Calculated properties

Formula, System, Method, Remark, Result
a free-standing (001) film of 6 cation layers cut from non-polar orthorhombic (Pbcn) ZrO2, "indexed on a 5.0 × 5.6 × 5.2 Å cell, with 1 H2O taken up on each face per 28 Å² cell", r2SCAN on r2SCAN+rVV10 geometries, not checked against measurements; the Pbcn crystal isn't quite a minimum; it may have no barrier to the lower form; sensitive to the arrangement of H; only metastable, abs. face-to-face vacuum-level offset 0.00 eV
clean InP(001) with the (2×4) mixed-dimer reconstruction, "reaction Ga(C2H5)3(g) → Ga(C2H5)2* + C2H5* (dissociative adsorption; Ga(C2H5)2 goes to the P atom and C2H5 to the In atom) at the two atoms of one dimer (bare In and bare P), periodic surface cell, 2.77 nm²", r2SCAN+rVV10, this method missed its lab check on barriers; a lower path may exist, Ea from the adsorbed state 0.47 eV; transition state energy with respect to the isolated reactants -0.67 eV; ΔE‡_rev 0.72 eV
Ru adatom on W(211), -, transition-state theory on r2SCAN+rVV10 with PBEsol's prefactor, "this method missed its lab check on barriers; the program warned about an electronic state; the slab's magnetism may be an artefact; the prefactor is assumed, and may be tenfold off", "kex per path, adatom ↔ surface atom (T = 25 °C) 1.8e-21 s⁻¹; kex per path, adatom ↔ surface atom (T = 100 °C) 8.5e-15 s⁻¹; kex per path, adatom ↔ surface atom (T = 250 °C) 3.4e-07 s⁻¹; kex per path, adatom ↔ surface atom (T = 400 °C) 0.0055 s⁻¹"
(101)-oriented α-cristobalite SiO2 with a single-silanol surface concentration of 4.9 × 10¹⁴ cm⁻², "N atom (in a molecule with no bond to the surface; bonded to 2 C and Si; one of 2 alike) of intact adsorbed SiH(NMe2)3, surface coverage 0.61 nm⁻²", r2SCAN+rVV10, -, internuclear distance of the nitrogen-carbon bond 1.45 Å; internuclear distance of the nitrogen-silicon bond 1.71 Å; vertical position with respect to the top non-H surface atom prior to adsorption 2.6 Å
low-density a-InGaZnO4 model with ρ = 5.53 g·cm⁻³, "O atom (bonded to 1 Ga and 2 Zn; to 1 Ga and 3 Zn without the defect; 1.77 Å from the defect) at interstitial H (charge -1; as a hydroxyl; nearest metals Zn at 2.3 Å, Zn at 2.4 Å, Ga at 3.0 Å, In at 3.0 Å and Zn at 3.0 Å)", DFT (r2SCAN), "not checked against measurements; a learned potential made the glass; metals trap two of the electrons, and in HSE06 such forms are almost never as stable as charge +1; includes a lasting rearrangement of the glass; without the cell's charged background, about 0.2 eV higher per unit of positive charge; with the core hole its sign may differ", initial-state O 1s core-level binding energy shift relative to the O average in the defect-free film -0.37 eV; change in the atom's initial-state O 1s binding energy on introducing the defect -0.72 eV
Ge(001)-(2×1):H, "reaction H* + H* → H2(g) (recombinative desorption) with one atom from each of two neighbouring top atoms that aren't dimerised (GeH-H and SnH-H), periodic surface cell, 2.56 nm²", HSE06-D3(BJ)//r2SCAN+rVV10, r2SCAN+rVV10 missed its lab check on barriers; a lower path may exist, activation energy 1.67 eV; reverse barrier from the adsorbed products 1.96 eV
Hf0.5Zr0.5O2:Sr (3.12 cat%) in the monoclinic P21/c phase with compensating V_O on 1.56% of sites, "on a (111) polar-phase template at 0% epitaxial strain, in its own energetically favored orientation, one Zr16Hf15SrO63 quasirandom configuration", r2SCAN+rVV10, the monoclinic phase is strongly distorted, density (ρ) 7.671 g/cm³; effective infrared-active mode frequency 247 cm-1
SiOC(CH3)(CHC(CH3)(O))* on Rh(111), -, r2SCAN+rVV10//rev-vdW-DF2, the same calculation in rev-vdW-DF2 missed its lab check; the slab's lower magnetic state isn't used, "reaction energy of formation from gaseous CH4, H2O, SiH4 and H2 2.59 eV"